Simulation summary

When Cd$_2$Te$_3$I$_2$Br$_2$ (space group P$\bar{3}$m1) is calculated with r2SCAN+D4, the K$_0$ is 19 GPa.